| Formula | Symmetry | Case | Functional | Computed bandgap energy [eV] |
|---|---|---|---|---|
| AlBN2 | R3m, #160 | +3% equibiaxial strain in (0001) | DD-PBE0 | 4.9 |